Relaxed structures from a DFT study of these cases:
- an O vacancy with added H and NH2 near the interface of SiO2 on Si(001) (model 2)
- an O vacancy near the interface of SiO2 on Si(001) (model 2)

They can include metastable forms and reference structures, such as a clean host or a free molecule. Learned potentials proposed many of the starting structures, and made any amorphous part.

A periodic cell (H9NO83Si167), relaxed in r2SCAN:
260
Lattice="12.1738 0 0 0 12.1738 0 0.0833 -0.0539 29.9199" pbc="T T T"
H 12.126 8.185 0.055
Si 9.07 6.955 0.202
Si 7.027 10.751 0.54
Si 4.112 5.253 0.665
O 7.853 7.936 0.662
Si 0.934 0.411 0.817
O 8.606 5.577 0.916
H 3.526 1.239 1.113
Si 10.059 3.013 1.086
O 3.865 6.803 1.056
Si 11.164 7.761 1.089
O 2.043 11.426 1.144
Si 4.912 1.765 1.217
Si 0.022 4.102 1.22
Si 10.908 11.648 1.259
Si 7.315 8.846 1.938
O 2.984 9.105 1.884
Si 6.144 0.057 2.212
Si 8.732 4.598 2.225
Si 1.13 2.339 2.297
Si 4.736 3.764 2.369
Si 3.539 7.655 2.413
Si 9.915 1.156 2.477
Si 12.052 6.074 2.462
Si 10.991 9.659 2.465
Si 2.511 10.568 2.456
Si 6.736 4.282 3.533
Si 5.585 8.007 3.506
Si 7.924 0.669 3.635
Si 9.028 9.196 3.621
Si 4.349 11.502 3.616
Si 2.954 3.012 3.678
Si 1.793 6.683 3.703
Si 10.268 5.468 3.817
Si 0.632 10.229 3.829
Si 11.639 1.821 3.871
Si 6.127 6.135 4.898
Si 3.671 1.171 4.975
Si 7.302 2.487 4.989
Si 2.388 4.845 5.049
Si 9.634 7.358 5.045
Si 4.934 9.721 5.018
Si 8.485 11.002 5.019
Si 0.038 12.115 5.125
Si 10.964 3.665 5.154
Si 1.217 8.436 5.169
Si 4.286 5.487 6.307
Si 1.882 0.576 6.413
Si 5.48 1.839 6.351
Si 9.104 3.046 6.425
Si 7.853 6.715 6.409
Si 11.495 7.896 6.434
Si 3.097 9.102 6.404
Si 6.697 10.369 6.409
Si 10.327 11.551 6.404
Si 0.61 4.281 6.482
Si 6.087 0.023 7.743
Si 4.875 3.668 7.718
Si 3.674 7.277 7.746
Si 9.731 1.207 7.762
Si 1.242 2.412 7.769
Si 8.493 4.883 7.769
Si 12.136 6.097 7.818
Si 7.276 8.543 7.775
Si 10.93 9.739 7.781
Si 2.467 10.932 7.766
Si 7.915 0.6 9.114
Si 11.577 1.796 9.119
Si 3.056 3.055 9.116
Si 6.679 4.256 9.13
Si 1.826 6.724 9.123
Si 5.458 7.922 9.133
Si 9.105 9.138 9.134
Si 0.611 10.345 9.114
Si 4.269 11.59 9.113
Si 10.313 5.47 9.158
Si 3.657 1.224 10.492
Si 7.288 2.402 10.477
Si 10.939 3.612 10.475
Si 2.428 4.886 10.467
Si 6.085 6.101 10.484
Si 9.716 7.325 10.491
Si 1.211 8.545 10.505
Si 4.841 9.769 10.469
Si 8.528 10.971 10.5
Si 12.192 12.153 10.507
Si 9.116 2.975 11.833
Si 0.59 4.267 11.808
Si 4.257 5.49 11.832
Si 6.661 10.393 11.802
Si 1.849 0.594 11.876
Si 5.476 1.807 11.868
Si 7.902 6.727 11.851
Si 11.533 7.946 11.855
Si 3.029 9.194 11.863
Si 10.371 11.544 11.886
Si 8.505 4.835 13.119
Si 1.243 2.461 13.164
Si 4.897 3.663 13.19
Si 12.095 6.084 13.153
Si 3.646 7.342 13.154
Si 7.283 8.616 13.155
Si 9.741 1.176 13.254
Si 10.973 9.738 13.308
Si 2.433 10.968 13.329
Si 6.033 12.137 13.251
Si 1.771 6.724 14.415
Si 11.615 1.88 14.536
Si 3.083 3.034 14.524
Si 6.736 4.275 14.54
Si 10.264 5.44 14.52
Si 5.486 7.961 14.5
Si 7.87 0.528 14.586
Si 9.05 9.212 14.597
Si 0.612 10.363 14.738
Si 4.274 11.508 14.741
Si 2.546 4.973 15.719
Si 7.424 2.446 15.841
Si 6.316 6.212 15.816
Si 9.308 7.182 15.762
Si 11.021 3.703 15.924
Si 12.157 0.138 16.016
Si 3.687 1.27 15.982
Si 1.172 8.373 15.978
Si 4.851 9.571 16.112
Si 8.471 10.986 16.134
O 7.824 6.712 16.422
H 10.826 9.608 16.834
Si 11.139 8.149 16.951
Si 0.773 4.403 17.138
Si 4.214 6.011 17.062
Si 10.104 0.251 17.25
Si 5.609 1.99 17.202
Si 9.363 2.597 17.206
Si 3.221 8.217 17.31
Si 1.851 0.712 17.364
Si 6.739 9.954 17.54
O 5.422 3.372 18.048
H 2.241 11.66 18.111
H 0.718 6.592 18.189
O 6.049 0.866 18.285
N 0.684 5.604 18.377
Si 1.579 2.753 18.53
O 11.156 7.849 18.576
O 9.084 3.337 18.67
Si 4.29 4.331 18.707
O 3.01 8.529 18.915
O 3.02 3.365 19.022
Si 6.037 11.608 19.022
H 0.104 5.449 19.189
O 9.928 10.097 19.205
Si 7.172 8.388 19.388
Si 10.499 11.599 19.401
O 6.189 7.078 19.474
O 8.716 7.869 19.606
Si 10.174 8.571 19.637
O 4.547 11.373 19.628
O 0.573 2.803 19.816
O 12.074 11.63 19.85
O 4.843 4.881 20.125
Si 8.918 3.175 20.274
O 7.092 11.669 20.259
Si 2.949 8.316 20.522
O 7.923 1.948 20.59
H 6.815 9.2 20.575
O 9.672 0.027 20.663
Si 5.35 6.318 20.657
O 2.328 -0.011 20.805
O 10.368 2.867 20.916
O 8.279 4.473 21.009
O 4.047 7.222 21.019
O 1.438 7.932 20.953
O 10.958 8.599 21.035
Si 3.674 11.259 20.979
Si 8.146 0.417 21.055
Si 11.94 2.675 21.202
O 3.291 9.716 21.237
Si 0.754 12.036 21.18
O 0.151 1.226 21.806
O 11.771 6.307 21.774
Si 12.208 7.864 21.753
O 6.316 5.976 21.922
O 4.568 11.736 22.229
O 0.169 3.787 22.291
Si 7.348 4.777 22.316
O 0.662 10.883 22.283
H 7.962 0.252 22.499
O 6.587 3.409 22.761
Si 12.039 5.225 22.937
O 0.113 8.563 23.223
O 8.244 5.225 23.597
Si 12.226 10.152 23.573
O 1.166 5.75 23.716
Si 4.598 0.011 23.775
O 4.956 1.58 23.774
O 10.72 10.714 23.79
O 10.823 5.26 23.982
Si 6.117 2.635 24.106
O 3.139 11.901 24.417
Si 9.434 4.774 24.607
O 5.713 11.399 24.626
O 9.548 3.159 24.716
O 7.335 1.83 24.829
O 8.21 10.631 24.768
O 6.321 8.879 24.948
O 0.971 10.461 24.877
O 3.245 5.193 25.026
O 5.604 6.354 24.952
Si 9.733 11.08 25.022
O 5.513 3.741 25.107
O 9.677 0.524 25.22
Si 1.661 5.385 25.195
Si 6.729 10.39 25.347
Si 8.841 1.898 25.435
Si 4.755 5.093 25.508
Si 2.392 10.96 25.491
O 0.977 3.963 25.616
Si 6.056 7.598 25.878
O 3.328 9.697 25.877
O 9.23 5.446 26.071
O 1.287 6.611 26.19
O 10.308 10.169 26.225
O 2.919 2.438 26.57
O 7.398 7.237 26.702
O 0.457 1.543 26.817
Si 1.383 2.897 26.776
O 4.876 7.907 26.94
O 2.151 11.737 26.884
O 8.779 2.221 27.015
O 6.675 10.538 26.979
O 4.744 5.168 27.124
H 3.632 2.655 27.181
Si 8.296 6.02 27.266
Si 3.742 8.992 27.285
O 12.023 8.495 27.491
Si 1.099 7.424 27.583
Si 11.13 9.864 27.572
Si 0.907 0.219 27.672
O 7.32 4.813 27.76
O 2.434 8.289 27.923
O 12.007 11.2 27.854
O 5.442 2.921 28.08
O 1.146 3.682 28.153
Si 5.785 4.513 28.157
O 5.506 0.296 28.262
O 4.419 10.056 28.317
Si 5.835 10.869 28.355
O 9.289 0.147 28.491
Si 8.882 1.715 28.531
O 9.161 6.598 28.513
O 0.924 6.273 28.727
O 10.006 9.779 28.763
Si 5.868 1.675 29.04
O 1.276 0.737 29.165
O 7.463 1.815 29.293
Si 1.316 4.785 29.3
O 9.881 2.648 29.394
O 5.503 5.13 29.615
Si 9.394 11.09 29.582
O 2.889 4.723 29.746

A periodic cell (H9NO83Si167), relaxed in r2SCAN:
260
Lattice="12.1738 0 0 0 12.1738 0 0.0833 -0.0539 29.9199" pbc="T T T"
H 12.109 8.184 0.055
Si 9.059 6.951 0.209
Si 7.033 10.75 0.543
Si 4.101 5.242 0.658
O 7.839 7.932 0.659
Si 0.927 0.414 0.818
O 8.594 5.574 0.922
O 3.846 6.792 1.048
H 3.52 1.23 1.1
Si 10.056 3.01 1.087
Si 11.153 7.757 1.091
O 2.034 11.422 1.131
Si 4.905 1.758 1.209
Si 0.018 4.098 1.218
Si 10.904 11.646 1.258
Si 7.306 8.84 1.938
O 2.968 9.094 1.872
Si 6.137 0.052 2.208
Si 8.725 4.59 2.227
Si 1.124 2.335 2.298
Si 4.73 3.756 2.361
Si 3.525 7.646 2.404
Si 2.5 10.56 2.442
Si 9.908 1.151 2.476
Si 12.043 6.068 2.461
Si 10.979 9.656 2.463
Si 6.729 4.27 3.528
Si 5.572 7.997 3.498
Si 7.917 0.66 3.631
Si 9.018 9.186 3.619
Si 4.339 11.49 3.603
Si 2.949 3.004 3.672
Si 1.784 6.674 3.7
Si 10.261 5.458 3.818
Si 0.624 10.223 3.821
Si 11.633 1.813 3.87
Si 6.115 6.122 4.889
Si 3.661 1.156 4.961
Si 7.294 2.475 4.984
Si 2.38 4.835 5.044
Si 9.624 7.347 5.044
Si 4.922 9.71 5.008
Si 8.474 10.991 5.014
Si 0.03 12.105 5.122
Si 10.958 3.654 5.154
Si 1.206 8.429 5.161
Si 5.469 1.817 6.335
Si 4.278 5.473 6.302
Si 1.876 0.563 6.405
Si 9.098 3.03 6.419
Si 7.839 6.7 6.402
Si 11.487 7.885 6.429
Si 3.085 9.092 6.396
Si 6.685 10.356 6.4
Si 10.318 11.537 6.399
Si 0.606 4.266 6.48
Si 6.077 0.009 7.734
Si 4.861 3.64 7.7
Si 3.664 7.269 7.734
Si 9.721 1.191 7.759
Si 1.235 2.393 7.768
Si 8.483 4.865 7.759
Si 12.13 6.083 7.81
Si 7.259 8.528 7.765
Si 10.92 9.726 7.777
Si 2.461 10.922 7.761
Si 7.903 0.581 9.109
Si 11.569 1.772 9.115
Si 3.054 3.027 9.115
Si 6.665 4.221 9.103
Si 10.306 5.453 9.145
Si 1.822 6.71 9.114
Si 5.439 7.917 9.127
Si 9.089 9.118 9.12
Si 0.604 10.336 9.107
Si 4.264 11.576 9.108
Si 6.063 6.067 10.434
Si 3.656 1.198 10.502
Si 7.273 2.381 10.473
Si 10.925 3.592 10.461
Si 2.43 4.867 10.452
Si 9.708 7.307 10.475
Si 1.212 8.535 10.49
Si 4.837 9.769 10.479
Si 8.511 10.945 10.488
Si 12.176 12.131 10.514
Si 9.11 2.94 11.822
Si 0.588 4.242 11.779
Si 4.26 5.472 11.815
Si 7.87 6.681 11.787
Si 11.53 7.95 11.83
Si 6.662 10.381 11.818
Si 1.841 0.562 11.881
Si 5.477 1.771 11.885
Si 3.016 9.197 11.865
Si 10.344 11.504 11.877
Si 1.234 2.442 13.146
Si 8.474 4.813 13.075
Si 12.109 6.08 13.094
Si 3.675 7.341 13.126
Si 7.288 8.547 13.097
Si 9.691 1.124 13.239
Si 4.896 3.65 13.184
Si 10.93 9.701 13.315
Si 6.073 12.125 13.298
Si 2.397 10.944 13.371
Si 1.779 6.753 14.349
Si 10.259 5.451 14.421
Si 11.593 1.795 14.467
Si 3.065 3.043 14.51
Si 6.742 4.236 14.542
Si 5.508 7.96 14.485
Si 9.004 9.136 14.57
Si 7.926 0.44 14.693
Si 4.267 11.505 14.741
Si 0.533 10.368 14.792
Si 10.945 3.643 15.733
Si 2.547 5.027 15.675
Si 6.344 6.196 15.784
Si 9.343 7.138 15.776
Si 7.448 2.432 15.886
Si 3.685 1.289 15.963
Si 1.166 8.357 15.96
Si 12.118 0.18 16.085
Si 4.898 9.587 16.106
Si 8.707 10.819 16.291
O 7.857 6.642 16.415
Si 0.641 4.405 16.888
H 9.847 9.948 16.879
Si 4.232 6.046 17.025
Si 11.381 7.452 17.058
Si 5.588 1.988 17.197
Si 9.393 2.709 17.238
Si 3.24 8.244 17.277
Si 10.106 0.43 17.367
Si 1.831 0.86 17.356
Si 6.802 9.945 17.547
N 12.027 5.827 17.846
O 5.32 3.337 18.076
H 2.205 11.897 18.236
O 5.98 0.842 18.269
H 11.239 5.415 18.356
Si 1.481 2.943 18.488
O 11.293 8.211 18.495
H 0.483 6.162 18.58
O 9.227 3.607 18.651
Si 4.274 4.405 18.687
O 3.015 8.539 18.886
O 2.88 3.624 19.008
Si 6.069 11.598 19.024
O 9.856 10.273 19.338
Si 7.267 8.406 19.369
O 6.28 7.1 19.512
O 8.84 7.899 19.451
Si 10.499 11.754 19.491
Si 10.221 8.741 19.578
O 0.45 3.022 19.747
O 4.592 11.308 19.653
O 12.081 11.68 19.917
O 4.863 4.935 20.097
Si 8.942 3.316 20.23
O 7.122 11.757 20.256
O 7.933 2.066 20.363
Si 2.952 8.336 20.492
H 7.021 9.201 20.596
Si 5.383 6.358 20.658
O 2.378 0.042 20.8
O 9.686 0.194 20.763
O 1.446 7.879 20.891
Si 8.13 0.59 21.009
O 10.334 2.964 20.974
O 8.267 4.569 21.006
O 4.08 7.275 20.988
O 11.003 8.676 20.979
Si 3.687 11.259 20.984
Si 11.922 2.799 21.184
O 3.213 9.737 21.229
Si 0.804 12.133 21.196
O 0.231 1.367 21.739
Si 12.222 7.922 21.717
O 11.726 6.385 21.794
O 6.286 5.991 21.96
O 0.182 3.886 22.281
Si 7.34 4.805 22.328
O 4.579 11.692 22.251
H 7.867 0.571 22.45
O 0.714 11.047 22.363
O 6.617 3.402 22.735
Si 12.021 5.304 22.951
O 0.181 8.653 23.162
O 8.229 5.236 23.618
Si 0.086 10.223 23.581
O 4.976 1.577 23.742
O 1.144 5.83 23.733
Si 4.613 0.009 23.784
O 10.735 10.733 23.793
O 10.806 5.298 23.993
Si 6.127 2.64 24.084
O 3.155 11.92 24.438
Si 9.427 4.787 24.619
O 9.556 3.172 24.718
O 5.727 11.414 24.65
O 7.338 1.85 24.831
O 8.22 10.634 24.763
O 0.98 10.485 24.912
O 3.24 5.214 24.997
O 5.603 6.364 24.951
O 6.323 8.886 24.953
Si 9.74 11.091 25.02
O 5.504 3.755 25.061
O 9.677 0.534 25.218
Si 1.66 5.414 25.193
Si 8.845 1.911 25.435
Si 6.743 10.393 25.355
Si 4.747 5.1 25.488
Si 2.406 10.984 25.515
O 0.973 3.985 25.591
Si 6.053 7.605 25.881
O 3.335 9.716 25.897
O 9.226 5.449 26.085
O 1.304 6.622 26.214
O 10.315 10.179 26.224
O 2.918 2.49 26.544
O 7.394 7.242 26.707
O 0.46 1.559 26.807
Si 1.376 2.922 26.757
O 4.872 7.907 26.943
O 2.169 11.767 26.906
O 8.783 2.23 27.015
O 6.697 10.532 26.987
O 4.731 5.156 27.105
H 3.619 2.635 27.188
Si 8.286 6.022 27.273
Si 3.748 9 27.3
O 12.032 8.508 27.498
Si 1.106 7.438 27.602
Si 11.137 9.878 27.572
Si 0.907 0.241 27.674
O 7.306 4.813 27.753
O 12.013 11.216 27.848
O 2.439 8.305 27.943
O 5.435 2.915 28.072
O 1.123 3.708 28.13
Si 5.771 4.509 28.145
O 5.521 0.295 28.255
O 4.437 10.056 28.33
Si 5.853 10.868 28.361
O 9.282 0.151 28.49
Si 8.882 1.721 28.53
O 9.152 6.593 28.521
O 0.927 6.288 28.747
O 10.011 9.788 28.759
Si 5.87 1.675 29.036
O 1.262 0.762 29.169
O 7.463 1.829 29.292
Si 1.307 4.787 29.298
O 9.884 2.648 29.393
O 5.487 5.128 29.601
Si 9.395 11.094 29.581
O 2.881 4.704 29.738

A periodic cell (H9NO83Si167), relaxed in r2SCAN:
260
Lattice="12.1738 0 0 0 12.1738 0 0.0833 -0.0539 29.9199" pbc="T T T"
H 12.123 8.196 0.048
Si 9.067 6.966 0.195
Si 7.025 10.762 0.532
Si 4.109 5.263 0.658
O 7.85 7.947 0.654
Si 0.931 0.422 0.81
O 8.604 5.588 0.909
O 3.861 6.814 1.048
H 3.523 1.25 1.105
Si 10.056 3.024 1.079
Si 11.162 7.772 1.082
O 2.041 11.437 1.137
Si 4.91 1.776 1.21
Si 0.02 4.113 1.212
Si 10.905 11.659 1.251
Si 7.312 8.857 1.931
O 2.981 9.115 1.877
Si 6.141 0.068 2.205
Si 8.729 4.609 2.218
Si 1.128 2.35 2.289
Si 4.733 3.774 2.362
Si 3.536 7.665 2.405
Si 2.508 10.579 2.449
Si 9.912 1.167 2.47
Si 12.05 6.085 2.455
Si 10.988 9.67 2.458
Si 6.734 4.293 3.525
Si 5.582 8.018 3.499
Si 7.922 0.68 3.628
Si 9.025 9.207 3.613
Si 4.347 11.513 3.609
Si 2.951 3.022 3.671
Si 1.79 6.694 3.695
Si 10.265 5.479 3.81
Si 0.629 10.24 3.821
Si 11.636 1.831 3.864
Si 6.124 6.146 4.891
Si 3.669 1.182 4.968
Si 7.3 2.498 4.982
Si 2.385 4.856 5.042
Si 9.631 7.369 5.037
Si 4.932 9.731 5.01
Si 8.482 11.013 5.011
Si 10.962 3.676 5.147
Si 0.036 12.126 5.118
Si 1.215 8.447 5.161
Si 5.477 1.849 6.343
Si 4.284 5.498 6.3
Si 1.879 0.587 6.405
Si 9.102 3.056 6.418
Si 7.85 6.726 6.401
Si 11.493 7.907 6.427
Si 3.095 9.112 6.397
Si 6.695 10.38 6.402
Si 10.325 11.562 6.397
Si 0.608 4.292 6.474
Si 6.084 0.034 7.736
Si 4.872 3.679 7.71
Si 3.671 7.288 7.739
Si 9.729 1.218 7.755
Si 1.239 2.422 7.761
Si 8.49 4.894 7.761
Si 12.133 6.108 7.811
Si 7.273 8.554 7.768
Si 10.927 9.75 7.774
Si 2.465 10.943 7.759
Si 7.912 0.611 9.107
Si 11.574 1.807 9.111
Si 3.053 3.066 9.109
Si 6.677 4.267 9.122
Si 1.823 6.734 9.116
Si 5.456 7.932 9.126
Si 9.103 9.148 9.127
Si 0.608 10.356 9.107
Si 4.266 11.601 9.105
Si 10.311 5.48 9.15
Si 12.189 -0.01 10.5
Si 3.654 1.235 10.485
Si 7.285 2.413 10.47
Si 10.936 3.623 10.468
Si 2.426 4.897 10.459
Si 6.082 6.111 10.476
Si 9.713 7.336 10.484
Si 1.209 8.556 10.497
Si 4.838 9.78 10.461
Si 8.525 10.982 10.493
Si 9.114 2.986 11.825
Si 0.588 4.277 11.801
Si 4.254 5.501 11.825
Si 7.899 6.738 11.843
Si 11.53 7.956 11.847
Si 6.659 10.404 11.795
Si 1.846 0.605 11.869
Si 5.473 1.818 11.86
Si 3.026 9.205 11.856
Si 10.368 11.555 11.878
Si 8.502 4.846 13.112
Si 12.093 6.095 13.146
Si 3.644 7.352 13.147
Si 7.281 8.626 13.148
Si 9.738 1.186 13.246
Si 1.24 2.472 13.157
Si 4.894 3.674 13.183
Si 6.03 12.147 13.243
Si 10.97 9.748 13.3
Si 2.43 10.979 13.322
Si 1.768 6.734 14.408
Si 11.612 1.89 14.528
Si 3.08 3.045 14.516
Si 6.733 4.286 14.532
Si 10.261 5.451 14.512
Si 5.484 7.972 14.492
Si 7.867 0.539 14.579
Si 9.048 9.222 14.589
Si 0.609 10.374 14.73
Si 4.271 11.519 14.734
Si 2.544 4.984 15.712
Si 7.422 2.456 15.834
Si 6.313 6.223 15.809
Si 9.306 7.192 15.755
Si 11.019 3.713 15.916
Si 12.155 0.149 16.009
Si 3.685 1.281 15.975
Si 1.169 8.384 15.971
Si 4.849 9.582 16.104
Si 8.469 10.996 16.126
O 7.821 6.722 16.414
H 10.823 9.619 16.827
Si 11.137 8.159 16.944
Si 0.77 4.413 17.13
Si 4.212 6.022 17.055
Si 10.101 0.262 17.242
Si 5.606 2 17.195
Si 9.36 2.607 17.198
Si 3.219 8.227 17.303
Si 1.848 0.723 17.357
Si 6.737 9.965 17.532
O 5.42 3.383 18.04
H 2.238 11.671 18.103
H 0.718 6.603 18.18
O 6.047 0.877 18.278
N 0.681 5.616 18.368
Si 1.576 2.765 18.523
O 11.153 7.86 18.569
O 9.081 3.347 18.662
Si 4.288 4.342 18.7
O 3.008 8.54 18.908
O 3.018 3.376 19.015
Si 6.035 11.619 19.015
H 0.097 5.463 19.178
O 9.925 10.108 19.199
Si 7.169 8.399 19.381
Si 10.496 11.61 19.394
O 6.185 7.089 19.467
O 8.713 7.879 19.598
Si 10.171 8.581 19.63
O 4.544 11.384 19.62
O 0.571 2.816 19.81
O 12.072 11.64 19.843
O 4.841 4.891 20.118
Si 8.916 3.186 20.267
O 7.089 11.68 20.251
Si 2.947 8.327 20.515
O 7.921 1.959 20.583
H 6.812 9.211 20.568
O 9.67 0.039 20.656
Si 5.347 6.328 20.65
O 2.326 -0.001 20.797
O 10.366 2.878 20.909
O 1.435 7.945 20.944
Si 8.144 0.428 21.048
O 8.277 4.484 21.002
O 4.043 7.232 21.012
O 10.954 8.609 21.028
Si 3.672 11.269 20.971
Si 11.937 2.686 21.195
O 3.29 9.727 21.23
Si 0.751 12.047 21.173
Si 12.205 7.875 21.745
O 0.148 1.236 21.798
O 11.77 6.317 21.766
O 6.314 5.987 21.915
O 4.565 11.748 22.221
O 0.165 3.797 22.285
Si 7.345 4.788 22.308
O 0.659 10.893 22.276
H 7.96 0.262 22.491
O 6.583 3.42 22.753
Si 12.037 5.236 22.929
O 0.111 8.574 23.215
O 8.241 5.235 23.59
Si 12.224 10.162 23.566
O 1.164 5.76 23.709
Si 4.596 0.022 23.767
O 4.953 1.591 23.768
O 10.718 10.724 23.783
O 10.82 5.273 23.974
Si 6.115 2.646 24.099
O 3.137 11.912 24.409
Si 9.432 4.785 24.6
O 5.711 11.41 24.618
O 9.546 3.17 24.709
O 7.333 1.841 24.82
O 8.208 10.643 24.761
O 5.601 6.365 24.945
O 6.319 8.89 24.941
O 0.969 10.472 24.869
O 3.243 5.203 25.019
Si 9.731 11.091 25.014
O 5.511 3.752 25.1
O 9.675 0.534 25.213
Si 1.659 5.395 25.188
Si 6.727 10.401 25.34
Si 8.839 1.909 25.427
Si 4.753 5.104 25.501
Si 2.389 10.971 25.483
O 0.975 3.973 25.609
Si 6.054 7.609 25.871
O 3.326 9.708 25.87
O 9.228 5.457 26.064
O 1.285 6.621 26.183
O 10.306 10.18 26.218
O 2.917 2.449 26.566
O 7.396 7.248 26.695
O 0.454 1.554 26.81
Si 1.381 2.908 26.769
O 4.874 7.918 26.933
O 2.149 11.748 26.877
O 8.777 2.232 27.007
O 6.673 10.549 26.971
O 4.741 5.179 27.117
H 3.63 2.667 27.175
Si 8.294 6.031 27.258
Si 3.74 9.003 27.278
O 12.021 8.505 27.484
Si 1.097 7.435 27.575
Si 11.128 9.875 27.565
Si 0.904 0.229 27.665
O 7.318 4.824 27.753
O 12.005 11.211 27.847
O 2.432 8.3 27.916
O 5.44 2.933 28.073
O 1.141 3.693 28.145
Si 5.783 4.524 28.15
O 5.503 0.307 28.254
O 4.416 10.067 28.309
Si 5.832 10.88 28.348
O 9.287 0.157 28.484
Si 8.88 1.726 28.523
O 9.159 6.609 28.506
O 0.922 6.285 28.72
O 10.003 9.789 28.756
Si 5.866 1.686 29.033
O 1.274 0.748 29.158
O 7.46 1.826 29.286
Si 1.313 4.795 29.293
O 9.879 2.658 29.387
O 5.5 5.141 29.608
Si 9.392 11.101 29.575
O 2.887 4.733 29.737
